Simulation summary

1. Al2HfSc (Cmmm): DFT-r2SCAN ħω_p 4.13 eV, rms band velocity at the Fermi level 4.56 ×10⁵ m/s, ρ0λ product 14.1 ×10⁻¹⁶ Ω m², ħω_p,min 4.03 eV, ħω_p (max) 4.23 eV, best-axis ρλ 13.0 ×10⁻¹⁶ Ω m²
2. RuCo2Sc3 (P4/mmm): DFT-r2SCAN ħω_p 3.54 eV, rms band velocity at the Fermi level 4.33 ×10⁵ m/s, ρ0λ product 18.7 ×10⁻¹⁶ Ω m², ħω_p,min 2.60 eV, ħω_p (max) 3.93 eV, best-axis ρλ 15.7 ×10⁻¹⁶ Ω m²